Within r2SCAN+rVV10, a neutral Pt-on-Mg antisite (site 3 of 3) in orthorhombic Pt₆MnMg₅ (space group Immm, No. 71) (24-atom cell, from the pure elements) (remark: doubtful: it includes the strain energy of another functional's geometry) is found to have a ΔEf of 1.47 eV. Within r2SCAN, monoclinic Al₂InP₃ (space group Cc, No. 9) is found to have an electron effective mass of 0.33 m_e.